According to PET-MAD-S 1.6 (machine-learned potential), Ca2Si3C (R32) has a mean atomic volume of 18 Å³/atom.
According to PET-OMAD-S (machine-learned potential), Li2GaPTe (P4/mmm) has a mean atomic volume of 20 Å³/atom.
According to DFT (PBEsol), Ru2NiCu (R-3m) has a mean atomic volume of 12 Å³/atom.
At the rev-vdW-DF2 level, LiGaC (F-43m) shows a mean atomic volume of 10 Å³/atom.